Simulation summary

## near-interfacial O_i defect in the SiO2-on-4H-SiC(1-100) structure, 5.5 Å from interface 2 inside 4H-SiC, 1 C + 1 Si bonds in charge state 0, 4 Si bonds in charge state -2
HSE results
remark: one site in one model; one charge is only metastable; this method missed its lab check
(0/-1) charge transition level above the VBM of 4H-SiC: 3.48 eV
energy of the 4H-SiC CBM above the 0/-1 transition level: -0.34 eV
(0/-1) charge transition level above the a-SiO2 VBM: 5.97 eV
separation between the amorphous SiO2 conduction-band edge and the 0/-1 trap level, E_C − E_t: 1.51 eV

## C substituting for Si close to the interface between Al2O3 and 4H-SiC(0001), Si-face 4H-SiC (0001) with Al2O3, interface 1, site 1.0 Å inside the 4H-SiC bonded to 3 C atoms and 1 O atoms
r²SCAN results
remark: one site in one model; one charge is only metastable; includes a wider rearrangement of the stack; the same calculation in HSE06 missed its lab check
(+2/+1) charge transition level above the VBM of 4H-SiC: -0.55 eV
(+2/0) charge transition level above the VBM of 4H-SiC: -0.52 eV
(+1/0) charge transition level above the VBM of 4H-SiC: -0.50 eV
(0/-1) charge transition level above the VBM of 4H-SiC: 3.00 eV